[detailed balance with unit sticking on optB88-vdW//rev-vdW-DF2] CH3CH(CH3)NHCCH/CoSi(100) with mixed Co/Si termination (remark: the same calculation in rev-vdW-DF2 missed its lab check on binding energies): log10 of the desorption rate constant in s⁻¹ (200 °C) = -10.3, log10 of the desorption rate constant in s⁻¹ (300 °C) = -5.2, log10 of the desorption rate constant in s⁻¹ (400 °C) = -1.7
[detailed balance with unit sticking on optB88-vdW//rev-vdW-DF2] CH3CCH adsorbed at the Al-terminated γ-TiAl(110) surface (remark: the same calculation in rev-vdW-DF2 missed its lab check on binding energies): log10 of the desorption rate constant in s⁻¹ (200 °C) = -7.9, log10 of the desorption rate constant in s⁻¹ (300 °C) = -3.5, log10 of the desorption rate constant in s⁻¹ (400 °C) = -0.4
[detailed balance with unit sticking on rev-vdW-DF2] O2 adsorbed on Ir(211) (remark: this method missed its lab check on binding energies): log10 of the desorption rate constant in s⁻¹ (200 °C) = -10.3, log10 of the desorption rate constant in s⁻¹ (300 °C) = -5.6, log10 of the desorption rate constant in s⁻¹ (400 °C) = -2.4
[detailed balance with unit sticking on optB88-vdW//rev-vdW-DF2] MoOBr3* on Mo(321) (remark: the same calculation in rev-vdW-DF2 missed its lab check on binding energies; some starts fell apart, so it may be short-lived): log10 of the desorption rate constant in s⁻¹ (200 °C) = -51.6, log10 of the desorption rate constant in s⁻¹ (300 °C) = -39.3, log10 of the desorption rate constant in s⁻¹ (400 °C) = -30.7
[detailed balance with unit sticking on rev-vdW-DF2] adsorbed CH3NH2 on Al-terminated Al3Ti(110) (remark: this method missed its lab check on binding energies): log10 of the desorption rate constant in s⁻¹ (200 °C) = 6.3, log10 of the desorption rate constant in s⁻¹ (300 °C) = 8.0, log10 of the desorption rate constant in s⁻¹ (400 °C) = 9.2
[detailed balance with unit sticking on r2SCAN+rVV10//rev-vdW-DF2] adsorbed CO2 on Al-terminated RuAl(100) (remark: the same calculation in rev-vdW-DF2 missed its lab check on binding energies): log10 of the desorption rate constant in s⁻¹ (200 °C) = -2.0, log10 of the desorption rate constant in s⁻¹ (300 °C) = 1.3, log10 of the desorption rate constant in s⁻¹ (400 °C) = 3.5
[detailed balance with unit sticking on rev-vdW-DF2] cyclo[CH2CH2CH2CHCH] adsorbed on Mo/Si-terminated tetragonal MoSi2(110) (remark: this method missed its lab check on binding energies): log10 of the desorption rate constant in s⁻¹ (200 °C) = 5.8, log10 of the desorption rate constant in s⁻¹ (300 °C) = 8.0, log10 of the desorption rate constant in s⁻¹ (400 °C) = 9.5
[detailed balance with unit sticking on optB88-vdW//rev-vdW-DF2] Al/Ni-terminated NiAl(110) surface with adsorbed Al(CH3CH(CH2)CH3)2Cl (remark: the same calculation in rev-vdW-DF2 missed its lab check on binding energies): log10 of the desorption rate constant in s⁻¹ (200 °C) = 1.1, log10 of the desorption rate constant in s⁻¹ (300 °C) = 4.1, log10 of the desorption rate constant in s⁻¹ (400 °C) = 6.2
[detailed balance with unit sticking on rev-vdW-DF2] Al(CH3CH(CH2)CH3)2(CH2CHCH2) adsorbed on Al/Co-terminated CoAl(110) (remark: this method missed its lab check on binding energies; a bond is so stretched that an adsorbate may be little more than its pieces; the program warned about an electronic state; some starts fell apart, so it may be short-lived): log10 of the desorption rate constant in s⁻¹ (200 °C) = -14.3, log10 of the desorption rate constant in s⁻¹ (300 °C) = -8.4, log10 of the desorption rate constant in s⁻¹ (400 °C) = -4.3
[detailed balance with unit sticking on r2SCAN+rVV10//rev-vdW-DF2] CH2NH/HfN(100) with mixed Hf/N termination (remark: the same calculation in rev-vdW-DF2 missed its lab check on binding energies): log10 of the desorption rate constant in s⁻¹ (200 °C) = -8.8, log10 of the desorption rate constant in s⁻¹ (300 °C) = -4.3, log10 of the desorption rate constant in s⁻¹ (400 °C) = -1.2
[detailed balance with unit sticking on r2SCAN+rVV10//rev-vdW-DF2] CH3CHNCH3 adsorbed on Ru(10-11) (remark: the same calculation in rev-vdW-DF2 missed its lab check on binding energies): log10 of the desorption rate constant in s⁻¹ (200 °C) = -9.0, log10 of the desorption rate constant in s⁻¹ (300 °C) = -4.2, log10 of the desorption rate constant in s⁻¹ (400 °C) = -0.9
[detailed balance with unit sticking on optB88-vdW//rev-vdW-DF2] atomic Cl adsorbed on Cu(111) (remark: the same calculation in rev-vdW-DF2 missed its lab check on binding energies): log10 of the desorption rate constant in s⁻¹ (200 °C) = -21.0, log10 of the desorption rate constant in s⁻¹ (300 °C) = -14.8, log10 of the desorption rate constant in s⁻¹ (400 °C) = -10.5
[detailed balance with unit sticking on rev-vdW-DF2] adsorbed SiBrCl3 on Si-terminated Mo5Si3(110) (remark: this method missed its lab check on binding energies): log10 of the desorption rate constant in s⁻¹ (200 °C) = 12.5, log10 of the desorption rate constant in s⁻¹ (300 °C) = 13.1, log10 of the desorption rate constant in s⁻¹ (400 °C) = 13.5
[detailed balance with unit sticking on optB88-vdW//rev-vdW-DF2] HiPr-amd adsorbed on Si-terminated NiSi2(111), HiPr-amd: N,N'-diisopropylacetamidine (remark: the same calculation in rev-vdW-DF2 missed its lab check on binding energies): log10 of the desorption rate constant in s⁻¹ (200 °C) = 3.8, log10 of the desorption rate constant in s⁻¹ (300 °C) = 6.5, log10 of the desorption rate constant in s⁻¹ (400 °C) = 8.3
[detailed balance with unit sticking on optB88-vdW//rev-vdW-DF2] adsorbed Al(C2H5)2Br on Al-terminated Al3Ta(110) (remark: the same calculation in rev-vdW-DF2 missed its lab check on binding energies; some starts fell apart, so it may be short-lived): log10 of the desorption rate constant in s⁻¹ (200 °C) = 0.3, log10 of the desorption rate constant in s⁻¹ (300 °C) = 3.4, log10 of the desorption rate constant in s⁻¹ (400 °C) = 5.5
[detailed balance with unit sticking on rev-vdW-DF2] Al(N(CH3)2)2(acac) adsorbed on Al/Sc-terminated Al3Sc(111), acac: acetylacetonate (remark: this method missed its lab check on binding energies): log10 of the desorption rate constant in s⁻¹ (200 °C) = -0.8, log10 of the desorption rate constant in s⁻¹ (300 °C) = 2.9, log10 of the desorption rate constant in s⁻¹ (400 °C) = 5.5